When Si-doped Zn2SnO4 (P4122), 12.5% Si_Zn, 3.1×10²¹ cm⁻³ (ordered array of neutral impurities, 4 nearest-neighbor O, pure host's r2SCAN lattice, local symmetry 1, spin-orbit coupling neglected) is calculated with LAK on r2SCAN geometries (remark: not checked against measurements; the host is distorted throughout the cell; the conduction band edge is ill-defined), the ΔE of the lowest split CBM level (doped minus undoped) is -0.943 eV, the CB-edge spectral weight in the lowest split level is 70 %, the ΔE_C on doping, 2nd-lowest sublevel of the split edge is 1.162 eV and the unfolding weight of the second CBM sublevel in order of increasing energy is 17 %.
When interstitial N2 in amorphous Ga-Zn-O (Ga:Zn = 1:2) (void-adjacent site average) is calculated with HSE06 (relaxed in HSE06) (remark: a learned potential made the glass; not checked against measurements; a lower hop is often missed; one hop doesn't show how mobile it is), the minimum E_a for one intersite jump of N2 (q = 0) is 1.62 eV.